According to BEEF-vdW, CoO3Sn (space group R-3) (-2% [0001] uniaxial strain) has a magnetization M of 0.60 μB/atom. At the GGA-PBEsol level, NbO8Ti2V (space group C222) shows a magnetization M of 0.16 μB/atom. According to r²SCAN+D3(BJ), S3V (space group Cmcm) (using the NbS3 cell parameters) has a magnetization M of 0.25 μB/atom. According to r²SCAN, CoFe5Rh2 (space group I4/mmm) (under biaxial strain of -2.25% in the (001) plane) has a magnetization M of 2.33 μB/atom. At the HSE06+D3(BJ) level, ErISe (space group Pmmn) (under biaxial strain of -0.5% in the (001) plane) (remark: not the ground state) shows a magnetization M of 1.00 μB/atom. At the HLE17 level, Co8Cr (space group I4/mmm) shows a magnetization M of 1.87 μB/atom. At the DFT-LDA level, FeCoAl2 (space group P4/mmm) (P4/mmm order with 67% unlike pairs) shows a magnetization M of 0.10 μB/atom. At the GGA-PBEsol level, Fe2MnNi2Pd (space group Pmmm) (at 1.5 GPa) shows a magnetization M of 0.00 μB/atom. According to WC, Mn2OsSi (space group F-43m) (using the Mn2FeSi cell parameters) has a magnetization M of 0.50 μB/atom. According to PBEsol+SOC, Al4GdNb2 (space group I4/mmm) has a magnetization M of 1.03 μB/atom. At the HSE level, Ag4CoCu4 (space group I4/mmm) (remark: not the ground state) shows a magnetization M of 0.22 μB/atom. According to HSE, Cu2RhCo4Ni (space group P4/mmm) (on the lattice of Ir2RhCo4Ni) has a magnetization M of 1.18 μB/atom. According to GGA-PBEsol, Nb3NiO8 (space group Cm) has a magnetization M of 0.16 μB/atom. According to DFT-LDA, Ni2Pt (space group P-3m1) has a magnetization M of 0.51 μB/atom. At the DFT-LDA level, AlCoPtTi (space group F-43m) shows a magnetization M of 0.22 μB/atom. At the GGA-PBEsol level, CoGdPb5 (space group P4/mmm) (under biaxial strain of +1% in the (001) plane) shows a magnetization M of 1.11 μB/atom. At the MS1 level, CoNi2In3 (space group P-3m1) shows a magnetization M of 0.31 μB/atom. At the BEEF-vdW level, Co8Fe2Nb (space group C2/m) (+5.4% shear, axes [010] and [100]) shows a magnetization M of 1.31 μB/atom. At the AM05 level, K2CuC2O6 (space group Fdd2) shows a magnetization M of 0.09 μB/atom. At the GGA-PBEsol level, CoMn2Ni9 (space group P4/mmm) shows a magnetization M of 1.14 μB/atom. According to vdW-DF-cx, Co6CuTa (space group P4/mmm) has a magnetization M of 0.90 μB/atom. At the HSE level, CoMnNi3Pt4 (space group Imm2) shows a magnetization M of 1.13 μB/atom. According to HSE, NpGa6 (space group P4/mmm) has a magnetization M of 0.00 μB/atom. According to HSE, BiMnRb (space group P4/nmm) has a magnetization M of 0.00 μB/atom.